DFT results

paired La_Hf and V_O at the 180° DW on (010) in o-HfO2 (Pca2_1), with the tetragonal pattern reversed and the polar layers in register, which is locally Pbca, charge +1, defect at (0, 0, 0) and (0.25, -0.25, -0.25) of the non-polar parent's cell, 3-fold O site, one defect per 53 Å² of wall | r²SCAN+rVV10 (remark: the defect changes its form as the wall passes) | smallest La bond length, lower-energy domain: 2.28 angstrom | AIM charge of La (Bader partitioning) in the domain of lowest energy: 2.13 e
lanthanum substituted on the hafnium site at the 180° domain wall on (100) in ferroelectric Pca2_1 Hf0.5Zr0.5O2, with the tetragonal pattern reversed and the polar layers in register, cations ordered in planes that alternate along c, charge -1, defect at (0, 0, 0) of the non-polar parent's cell, one defect per 51 Å² of wall | r²SCAN+rVV10 | shortest lanthanum bond at the most stable domain-wall position: 2.22 angstrom | Bader charge of La at its most stable site at the domain wall: 2.13 e | smallest La bond length, lower-energy domain: 2.22 angstrom | AIM charge of La (Bader partitioning) in the domain of lowest energy: 2.14 e